PBEsol run on polar orthorhombic (Pca2_1) ZrO2, Ge on 3.12% of cation sites, uncompensated O vacancies on 3.12% of O sites, at zero stress, single quasirandom Zr31GeO62 supercell without domain walls, tensor axes: 1 long axis, 3 along P (P = 0 in fluorite) (remark: not checked against measurements) finished: stiffness matrix element C44 = 76 GPa, stiffness matrix element C55 = 78 GPa, stiffness matrix element C66 = 106 GPa
rev-vdW-DF2//r²SCAN+rVV10 run on amorphous SiO2 surface with an OH density of 4.1 nm⁻², inhibitor layer of (3-aminopropyl)triethoxysilane (bound by APTES + H* → SiC7H18NO2* + C2H6O), 1.45 nm² periodic slab model (remark: r2SCAN+rVV10 missed its lab check on layers' densities and losses; one patch of a glass that a learned potential made; the slab has a lower form) finished: saturation density of molecules, until sites are exhausted or further molecules bind over 0.6 eV more weakly than the first = 1.4 molecules per nm²
r2SCAN run on InGaZnO4 (R3m) with H on 6.25% of the O sites (3.1×10²¹ cm⁻³), crystal with Ga and Zn in separate layers, periodic array of neutral dopants, site beside 1 Ga and 3 Zn, at the undoped r2SCAN lattice, no spin-orbit coupling (remark: not checked against measurements) finished: doping-induced valence band edge shift (aligned at the host cores) = -0.300 eV, fraction of spectral weight preserved at the valence band edge = 57 %, H-projected weight of the valence-band edge = 0.0 %, shift of the conduction band minimum on doping, referenced to the host atomic cores = 0.360 eV, band-unfolding weight of the CBM state = 84 %, percentage contribution of hydrogen to the conduction band minimum (CBM) = 4.4 %
PBE0-D3(BJ)//ωB97X-D3(BJ) run on electron-impact ion-pair formation from gas-phase SiCl(NH3) giving Si(NH3)⁺ and Cl⁻ (remark: not checked against measurements) finished: thermodynamic threshold (T = 0 K) = 7.29 eV
CCSD(T)//ωB97X-D3(BJ) run on gas-phase reaction SiH2I2 + HCl → SiH2ClI + HI finished: 298 K reaction enthalpy = -11.5 kJ mol⁻¹
r2SCAN run on the Ni adatom on Al-terminated D513 Ni2Al3(10-10), ideal cut, lowest-energy termination (remark: not checked against measurements; a lower form of the defect may exist; uses lower magnetic states in which it wasn't relaxed) finished: Vineyard hopping prefactor ν, [010] direction = 67 THz, ν_imag at the saddle point (magnitude), along [010] = 1.3 THz
ωB97X-D3(BJ) run on TS for the homogeneous vapor-phase exchange of ligands that converts SiCl4 and Al(C2H5)3 into SiCl3CH2CH3 and Al(C2H5)2Cl, along the singlet reaction coordinate finished: d(Si–Cl) of the breaking bond = 2.14 Å, order of the breaking silicon-chlorine bond from Mayer analysis = 0.90, d(Al–C) of the breaking bond = 2.05 Å, order of the breaking aluminum-carbon bond from Mayer analysis = 0.68, r_Si–C (forming bond) = 2.42 Å, MBO of the forming Si–C bond = 0.44
r2SCAN run on amorphous In-Zn mixed oxide with a molar In-to-Zn ratio of 1:3, O atom (bonded to 2 In and 2 Zn; 3.39 Å from the defect) at an O vacancy holding one H (charge -1; as H on metal; the missing O was bonded to 4 Zn; nearest metals Zn at 1.3 Å, Zn at 1.7 Å, Zn at 1.7 Å, Zn at 2.8 Å and In at 3.3 Å) (remark: not checked against measurements; a learned potential made the glass; it may ionize in a larger cell; metals trap two of the electrons, and in HSE06 such forms are almost never as stable as charge +1; includes a lasting rearrangement of the glass; without the cell's charged background, about 0.2 eV higher per unit of positive charge; with the core hole its sign may differ) finished: initial-state O 1s core-level shift (CLS) from the mean O binding energy in the defect-free film = -0.03 eV, initial-state oxygen 1s core-electron binding energy minus that of the same atom without the defect = -0.01 eV
RPBE//rev-vdW-DF2 run on dissociation of adsorbed SiF3I into SiF2I* and F* on Si-terminated CoSi2(111) (remark: a lower path, on which other bonds change too, may exist; the reactant is unbound in this method, so this means little) finished: activation barrier relative to the adsorbed reactant = 1.34 eV
transition-state theory on r²SCAN-D4//PBE0-D3(BJ) run on the gas-phase reaction Zr(NHMe)(NMe2)3 → ZrH(NMe2)3 + HN=CH2 (remark: not checked against measurements; the saddle lies below the separated products) finished: log10(k∞/s⁻¹) at 200 °C = -7.3, log10(k∞/s⁻¹) at 300 °C = -3.8, log10(k∞/s⁻¹) at 400 °C = -1.3
harmonic transition-state theory on r²SCAN+rVV10//rev-vdW-DF2 run on PH(a) → H(a) + P(a) dissociation step on the Si-terminated Mo3Si(110) facet (remark: the same calculation in rev-vdW-DF2 missed its lab check on barriers) finished: log10(kf/s⁻¹) at 200 °C = 11.3, log10(kf/s⁻¹) at 300 °C = 11.7, log10(kf/s⁻¹) at 400 °C = 11.9, log10 of the reverse rate coefficient in s⁻¹ per surface site at 300 °C, for unit coverages of the reacting species = 10.3
PBEsol (partly with r²SCAN force constants) + T-matrix and Boltzmann transport run on 4H-SiC, Sc_Si center, polytype 4H, cubic (k) Si site, charge state -1, N_def = 1E20 cm^-3, direction-averaged, carrier scattering of phonons omitted (remark: the same calculation in r2SCAN missed its lab check on dopants that give free carriers; the defect's scattering is probably a little low; from a small supercell, whose images affect the defect strongly) finished: κph at 300 K for a 20 nm phonon-boundary scattering length = 25.3 W/(m·K), κph at 300 K for a 100 nm phonon-boundary scattering length = 54.6 W/(m·K), κph at 300 K for a 1000 nm phonon-boundary scattering length = 99.1 W/(m·K)
PBEsol on r²SCAN+rVV10 geometries run on rutile TiO2 with 2 La_Ti and 1 V_O per 8-f.u. cell, lowest-energy configuration found, (110) film under 0% biaxial strain, space group P1, ideal rutile axes with a ≤ b (remark: not checked against measurements; the rutile cell is partly reconstructed; for one orientation of the dopants) finished: avg. O Born effective charge (BEC, aa component) = -2.44 e, mean oxygen dynamical effective charge along the b axis = -2.51 e, average Born effective charge of O along the c axis = -2.83 e
r²SCAN+rVV10//rev-vdW-DF2 run on the reaction CH2CHOH* → CH2COH* + H* on Ni(111) (remark: not checked against measurements) finished: energy of reaction with all species adsorbed separately = -0.10 eV
r²SCAN+rVV10 run on organosilicate glass (SiCOH) with CH3/Si = 2/3 (Si27C18O45H54 model), reaction Si-CH3 + HCl → Si-Cl + CH4 of one molecule with one Si-CH3 bond, after the molecule has cleaved one typical 1.84 Å bond between the attacked Si center with 3 O and 1 C ligands and a leaving C connected to 3 H and 1 Si at 111, 111 and 111 degrees to that bond (remark: the glass is a bond-switching model) finished: q_Bader(attacked Si) = 3.20 e, Bader charge of the chlorine from the molecule = -0.77 e
rev-vdW-DF2 run on adatom of Se on free-standing puckered monolayer GeSe (remark: a carrier spreads over the cell; one charge is never the lowest in HSE06 (negative U); such values missed their lab check) finished: charge-state transition level (0/−1) referenced to the VBM = 0.78 eV, charge-state transition level (0/−1) under the CBM = 0.41 eV, position of the 0/-1 defect transition level relative to E_vac = -3.93 eV